gas-phase reaction Ni(vtms)(CO)3 → Ni(vtms)(CO)2 + CO, vtms: vinyltrimethylsilane by PBE0-D3(BJ) -> Ni-C distance to the leaving ligand in the reactant 1.808 Å, total Wiberg-Mayer bond order to the leaving ligand 0.62, relaxed force constant of the bond that breaks 205 N/m, Bader charge on the leaving ligand in the reactant -0.16 e, electronic dissociation energy to unrelaxed fragments 147 kJ/mol